DFT results

With HSE06, we obtain for Ag2Al2STe3 (space group C2, monoclinic) a mean nearest-neighbour (NN) distance of tellurium for a coordination number of 4 of 2.717 Å.
With HSE06, we obtain for Cd2HgSeTeS (space group C2, monoclinic) a mean nearest-neighbour (NN) distance of tellurium for a coordination number of 4 of 2.816 Å and a mean nearest-neighbour (NN) distance of sulfur for a coordination number of 4 of 2.573 Å.
Calculations on MgCuInTe3 (space group Cm, monoclinic) with r²SCAN yield a mean nearest-neighbour (NN) distance of tellurium for a coordination number of 4 of 2.741 Å.
Calculations on Pt2Ge2TeS (space group P21) with r²SCAN yield a mean nearest-neighbour (NN) distance of tellurium for a coordination number of 4 of 2.625 Å and a mean nearest-neighbour (NN) distance of sulfur for a coordination number of 4 of 2.529 Å.
With r²SCAN, we obtain for Mg2CdTeSe2 (space group Cc, monoclinic) a mean nearest-neighbour (NN) distance of tellurium for a coordination number of 4 of 2.787 Å and a mean nearest-neighbour (NN) distance of selenium for a coordination number of 4 of 2.618 Å.
Calculations on Mg2Cd2TeS3 (space group Pm, monoclinic) with r²SCAN yield a mean nearest-neighbour (NN) distance of tellurium for a coordination number of 4 of 2.844 Å and a mean nearest-neighbour (NN) distance of sulfur for a coordination number of 4 of 2.519 Å.
With HSE06, we obtain for MgHgTe2 (space group Cm, monoclinic) a mean nearest-neighbour (NN) distance of tellurium for a coordination number of 4 of 2.820 Å.
With HSE06, we obtain for Be2Zn2Te3Se (space group C2, monoclinic) a mean nearest-neighbour (NN) distance of tellurium for a coordination number of 4 of 2.544 Å and a mean nearest-neighbour (NN) distance of selenium for a coordination number of 4 of 2.381 Å.
With r²SCAN, we obtain for Cd4Hg2S3Te3 (space group Cm) a mean nearest-neighbour (NN) distance of tellurium for a coordination number of 4 of 2.812 Å.
With r2SCAN+D3(BJ), we obtain for Zn6Te5S (space group Cm) a mean nearest-neighbour (NN) distance of tellurium for a coordination number of 4 of 2.673 Å and a mean nearest-neighbour (NN) distance of sulfur for a coordination number of 4 of 2.384 Å.
Calculations on Ti4As4Te3Se (space group C2, monoclinic) with r²SCAN yield a mean nearest-neighbour (NN) distance of tellurium for a coordination number of 4 of 2.841 Å and a mean nearest-neighbour (NN) distance of selenium for a coordination number of 4 of 2.771 Å.
Calculations on Hg6S2Te3Se (space group P1) with r²SCAN yield a mean nearest-neighbour (NN) distance of tellurium for a coordination number of 4 of 2.835 Å.